Computed values

CdSe₀.₇₅S₀.₂₅/Cd₀.₆₈₇₅Hg₀.₃₁₂₅Se (substrate: ZnTe(001)) was studied in HSE06 + SOC, where its conduction band offset (second layer relative to the first layer) equals -0.423 eV, its valence band offset (first layer relative to the second layer) equals -0.277 eV, its theoretical band gap Eg of the first layer equals 1.497 eV and its theoretical band gap Eg of the second layer equals 0.797 eV.
Within HSE06 + SOC, AlAs0.5625Sb0.4375/In0.625Ga0.375As on InP(110) is found to have a conduction band offset (second layer relative to the first layer) of -0.875 eV, a valence band offset (first layer relative to the second layer) of -0.137 eV, a theoretical band gap Eg of the first layer of 1.565 eV and a theoretical band gap Eg of the second layer of 0.553 eV.